Mn3AgO6 (Cc) was studied in PBE+U, where its largest spin moment on one atom equals 3.880 μB.
Ti3PtSi4 (Pm, monoclinic) (biaxial ε∥ = +1%, (001) plane) was studied in PBEsol, where its density of states within about 0.2 eV of the Fermi level equals 0.656 states/eV per atom, its energy relative to the unstrained cell equals 1.624 meV/atom and its mean in-plane stress, positive in tension equals 1.826 GPa.